Computed values

crystal & case & method & remark & free-surface segregation energy from an interstitial site in bulk Ta (negative if bound) (solute at its most stable site on either fracture surface) [eV] \\
\hline
bcc Ta Σ3 (111)[1-10] symmetric tilt grain boundary containing O solute & 1 solute atom per 0.76 nm² & DFT (r2SCAN) & not checked against measurements; the host has moments that may be an artifact & -1.15 \\